Calculated properties

InGa2Al2P5 (I-4m2) | HSE06 | average volume per atom: 21 Å³ per atom
TiAg$_2$In (P4mm) | r²SCAN | average volume per atom: 18 Å³ per atom
KLiZnSe$_2$ (I$\bar{4}$m2) | PBEsol | average volume per atom: 22 Å³ per atom
Pd2InF8 (C2/m), +0.5% uniaxial strain along [010] | HSE06 | average volume per atom: 14 Å³ per atom